First-principles data

## ZnIn2Cl2F2 (C2/m)
r²SCAN+rVV10 results
minimum Zn–F interatomic distance: 2.04 Å
minimum Zn–Cl interatomic distance: 2.44 Å
minimum In–F interatomic distance: 2.45 Å

## Mg2PtAg (P4/mmm)
r2SCAN results
minimum Mg–Pt interatomic distance: 2.72 Å
minimum Mg–Ag interatomic distance: 2.89 Å

## Tutton salt Tl2Mn(SeO4)2·6H2O
r²SCAN+U results
minimum H–O interatomic distance: 0.98 Å
minimum Se–O interatomic distance: 1.64 Å
minimum Mn–O interatomic distance: 2.14 Å
minimum Tl–O interatomic distance: 2.78 Å

## Eu(BH4)2 (Pbcn)
r2SCAN results
minimum B–H interatomic distance: 1.22 Å
minimum Eu–H interatomic distance: 2.46 Å

## melilite-type Gd2Be2GeO7
r2SCAN results
minimum Be–O interatomic distance: 1.56 Å
minimum Ge–O interatomic distance: 1.74 Å
minimum Gd–O interatomic distance: 2.29 Å

## K2TiI4Cl2 (C2/m)
r²SCAN+rVV10 results
minimum Ti–Cl interatomic distance: 2.31 Å
minimum Ti–I interatomic distance: 2.78 Å
minimum K–Cl interatomic distance: 3.26 Å

## BaYAgS3 (C2/m)
r²SCAN+rVV10 results
minimum Ag–S interatomic distance: 2.56 Å
minimum Y–S interatomic distance: 2.75 Å
minimum Ba–S interatomic distance: 3.06 Å

## Ca2YNi4Ga2 (C2/m)
r2SCAN results
minimum Ni–Ga interatomic distance: 2.40 Å
minimum Y–Ni interatomic distance: 2.80 Å
minimum Ca–Ni interatomic distance: 2.87 Å

## Pt6Cu5Al (Cmmm)
r2SCAN results
minimum Pt–Al interatomic distance: 2.59 Å
minimum Pt–Cu interatomic distance: 2.59 Å

## Li2NiP2O7 (P2_1)
r²SCAN+U results
minimum P–O interatomic distance: 1.51 Å
minimum Li–O interatomic distance: 1.90 Å
minimum Ni–O interatomic distance: 2.01 Å

## LaBiO2Se (P2_1/m)
r2SCAN results
minimum Bi–O interatomic distance: 2.28 Å
minimum La–O interatomic distance: 2.40 Å
minimum La–Se interatomic distance: 3.10 Å

## Cs2BiTe3 (Cmcm)
r²SCAN+rVV10 results
minimum Bi–Te interatomic distance: 2.85 Å
minimum Cs–Te interatomic distance: 3.87 Å

## La3GaSi (P2_1/m)
r2SCAN results
minimum Ga–Si interatomic distance: 2.58 Å
minimum La–Si interatomic distance: 3.20 Å

## Eu2TlIn3 (P3m1)
r2SCAN results
nearest-neighbour In–In distance: 2.97 Å
minimum Tl–In interatomic distance: 2.99 Å
minimum Eu–Tl interatomic distance: 3.29 Å
minimum Eu–In interatomic distance: 3.30 Å

## NaAgHfF6 (P-31c)
r2SCAN results
minimum Hf–F interatomic distance: 2.01 Å
minimum Na–F interatomic distance: 2.29 Å
minimum Ag–F interatomic distance: 2.48 Å

## ScHfIn2 (Cmmm)
r2SCAN results
nearest-neighbour Hf–Hf distance: 3.12 Å
nearest-neighbour In–In distance: 3.12 Å
nearest-neighbour Sc–Sc distance: 3.12 Å

## Mg2ZrIn (P4/mmm)
r2SCAN results
nearest-neighbour Mg–Mg distance: 3.08 Å
minimum Zr–In interatomic distance: 3.08 Å

## Ca2Rh4InGa3 (P-4m2)
r2SCAN results
minimum Rh–Ga interatomic distance: 2.45 Å
minimum Rh–In interatomic distance: 2.58 Å
minimum Ca–Rh interatomic distance: 3.17 Å

## Na2Hg2PoO6 (C2/m)
r2SCAN results
minimum Po–O interatomic distance: 1.97 Å
minimum Hg–O interatomic distance: 2.02 Å
minimum Na–O interatomic distance: 2.37 Å

## L12 CoNi3 (Pm-3m)
r2SCAN results
minimum Co–Ni interatomic distance: 2.47 Å

## Zr6AuSn2 (P-62m)
r2SCAN results
minimum Zr–Au interatomic distance: 2.76 Å
minimum Zr–Sn interatomic distance: 2.99 Å

## PuCuAsF (P4/nmm)
r2SCAN results
minimum Cu–As interatomic distance: 2.48 Å
minimum Pu–F interatomic distance: 2.54 Å

## NbN (P-62m)
r2SCAN results
minimum Nb–N interatomic distance: 2.04 Å

## Ti8CrGe2 (Immm)
r2SCAN results
minimum Ti–Cr interatomic distance: 2.36 Å
minimum Ti–Ge interatomic distance: 2.76 Å
nearest-neighbour Ti–Ti distance: 2.76 Å